Q: What does r2SCAN ΔSCF on r2SCAN+rVV10 geometries give for a surface Ga atom (bonded to 3 N, and to Cl of the adsorbate; 0.1 Å below the adsorbate-free surface's top heavy atom; one of 2 alike) beside intact adsorbed HfCl4 on pristine GaN (10-10) facet (coverage 1.01 per nm²) (remark: its lab check passed, but had no case like this)?
A: The Ga 2p3/2 BE shift from the substrate signal is 1.00 eV, the Ga 2p3/2 initial-state shift vs. the substrate line is 0.93 eV and the final-state (screening) contribution to the Ga 2p3/2 binding energy shift from the substrate line is 0.07 eV.